Calculated properties

Q: What does r²SCAN give for Mn2NiPd8 [C2/m]?
A: The formation energy per atom is -0.2 eV/atom.